Crystal	Space group	System	Theory	Remark	Result
amorphous HfF4	-	ligand transfer F* + AlH(CH3)2 → H* + AlF(CH3)2, which hands H to a top Hf atom (originally bonded to 6 F), 1.39 nm² cell	r2SCAN+rVV10	this method missed its lab check on barriers; a lower path may exist; one site of one small amorphous model; the barrier may be largely the molecule's release from another site	activation energy from the adsorbed state 1.08 eV; energy of the transition state relative to the isolated reactants -0.78 eV; transition-state energy relative to the adsorbed products 0.71 eV; overall activation energy with desorption included, taken as the largest climb from any state to a later one 2.29 eV
amorphous InZnO_x (In/Zn = 1/3)	-	O atom (bonded to 3 In; 3.42 Å from the defect) at an O vacancy holding one H (charge +1; as H on metal; the missing O was bonded to 3 In and 1 Zn; nearest metals In at 2.0 Å, In at 2.3 Å, Zn at 2.6 Å, In at 2.7 Å and In at 3.6 Å)	HSE06 on r2SCAN geometries	such values missed their lab check; a learned potential made the glass	nuclear quadrupole coupling constant C_Q of ¹⁷O 4.95 MHz
disilicon dinitride oxide	-	O recoil, Si2N2O-type structure (a > b > c), 2 Si neighbours, 200 atoms, 0 K, knock-on launched ≈3° from one of its bond directions, towards that neighbour, 3° off the nearest bonded-neighbour direction, 84° to the c axis, 0.1 Å impact parameter with the Si atom 1.6 Å ahead, single 51.4 eV recoil	r2SCAN	not checked against measurements	total formation energy of the relaxed residual defects 21.15 eV
quartz (silica)	P3221	S_O-Al_Si pair, charge +2, spin 1/2, about C1 symmetry, nucleus: Al with 4 O at 1.66 to 1.92 Å and 1 Si at 2.62 Å, part of the defect, 3.57 Å from the atom with the most spin	HSE06	the sign means little, as η is near 1	²⁷Al quadrupolar coupling constant 18.9 MHz; electric field gradient asymmetry parameter 0.98
clean TiN(100) surface	-	C atom (in C9H24N3Zr; bonded to 2 H, N and C; C-N 1.47 Å, C-C 1.52 Å) of the adsorbed product of the step Zr(NEtMe)4 → Zr(NEtMe)3* + NEtMe*, θ = 0.86 nm⁻²	r2SCAN on r2SCAN+rVV10 geometries	the product may have lower forms	Bader charge on C in the ground state 0.34 e
adsorbate-free Ru(0001)	-	band of the skeletal bend at N bonded to two C and two Ru (mixed with the rock of CH3 bonded to N; skeletal bend at N bonded to two C, Ru and Ti; the higher in wavenumber of 2 such; 2 modes per cell) at the reacting site after the step Ti(NMe2)4 → Ti(NMe2)3* + NMe2*, cell covering 1.0 square nanometres	r2SCAN+rVV10	such values missed their lab check in r2SCAN+rVV10; the product may have lower forms	harmonic band position averaged over modes with intensities as weights 524 cm-1; harmonic frequency with H replaced by D 453 cm-1
Y2O3 in the amorphous state	-	one Ar atom, energetically preferred site in one glass model, centered 1.41 Å from the nearest atom of the unperturbed network, closest approach Ar–Y at 2.78 Å	rev-vdW-DF2 on r2SCAN+rVV10 geometries	not checked against measurements; a learned potential made the glass; bonds of the glass change	insertion energy (from the gas phase, negative when bound) 1.44 eV
Ti_3/(2×1)-O/W(110) (θ_O = 0.5 ML, O at 3-fold hollow sites)	-	putative global minimum, including any reaction with the surface	r2SCAN+rVV10	may include a change of the surface itself; it reacts with the surface, and a lower structure may well be missing	r_min(Ti-Ti) within the cluster 2.81 angstrom; min. distance to a surface oxygen atom 1.82 angstrom; Q_Bader of the cluster 5.04 e; ms of the cluster (Hirshfeld, net) 0.0 μ_B; adhesion energy relative to the free cluster frozen in its supported geometry (positive = bound) 14.97 eV
wurtzite AlN	P63mc	Sc on Al's site next to Ti on Al's site, charge 0, spin 1/2, about Cs symmetry, nucleus: Ti with 4 N at 1.96 to 2.04 Å, part of the defect and with the most spin	r2SCAN on HSE06 geometries	-	net unpaired spin inside the atomic Voronoi polyhedron 0.789 electrons
monoclinic zirconia	-	Ta_Zr-Si_Zr pair, charge 0, spin 1/2, about C1 symmetry, nucleus: Zr with 7 O at 2.04 to 2.28 Å, 3.47 Å from the atom with the most spin	r2SCAN on HSE06 geometries	hardly checked against measurements for such a metal; this charge is never the stable one; the isotropic part is numerically unsure by about 3 MHz; the isotropic part lacks core polarization; in a test radical the isotropic part was over 25% off the all-electron value	a_iso(⁹¹Zr) -6.68 MHz
amorphous GaZnO_x (Ga/Zn = 5/1)	-	O atom (bonded to 3 Ga at 1.84 to 1.99 Å), pristine, quenched model 7	LAK on r2SCAN geometries	such values missed their lab check; a learned potential made the glass	nuclear quadrupole coupling constant C_Q of ¹⁷O 4.79 MHz
Ti-site La in amorphous Ti38B25N37	-	average over sites	r2SCAN	a learned potential made the glass	QTAIM charge of La 1.61 e; atoms-in-molecules (AIM) volume of La 17.9 Å^3; local magnetic moment of La 0 μ_B; nearest-neighbour distance from La 2.29 angstrom
Sc/V co-doped tetragonal Hf0.5Zr0.5O2 (P42/nmc) with 9.38% Sc and 9.38% V on the cation sites	-	unstressed, disorder represented by a single Hf13Zr13Sc3V3O64 quasirandom cell	r2SCAN+rVV10	the tetragonal cell is distorted, and is tetragonal only on average	density ρ 7.537 g cm⁻³; effective infrared-active mode frequency 234 cm-1
in-plane Sn diffusion at the Cu(111)/TiN(111) coincidence interface (Ti-terminated TiN)	-	4:3 coincidence cell, rotation angle 30°, TiN strained by -2.4% and -2.4%	PBEsol	the same calculation in r2SCAN missed its lab check; an idealized interface	energy change on segregation from the lowest-energy site in bulk Cu (negative if energetically favourable) -0.38 eV
added carbon atom in amorphous Ta50N32O18	-	one cell, most favorable site, Ta–2.18/2.19/2.21/2.27/2.27/2.35 Å	r2SCAN	a most stable site has a host atom moved to another place, and a lower one may have been missed; a learned potential made the glass	vibrational frequency ν_min of C (lowest of 3 modes, fixed host) 562 cm-1; middle of the three C normal-mode frequencies in a rigid host 591 cm-1; vibrational frequency ν_max of C (highest of 3 modes, fixed host) 695 cm-1
hexagonal gallium nitride	-	Ca_Ga-B_Ga pair, charge -1, Cs symmetry, local vibrational mode: the 5th highest of 8 found about its light atoms, mostly of atoms other than the defect's B, in a phonon gap	r2SCAN	its lab check passed, but had no case like this; the structure may be metastable in r2SCAN	harmonic frequency ω 524 cm-1; harmonic frequency ω with nitrogen-15 substituted for one nitrogen-14 atom at a distance of 1.46 Å from the defect's boron 515 cm-1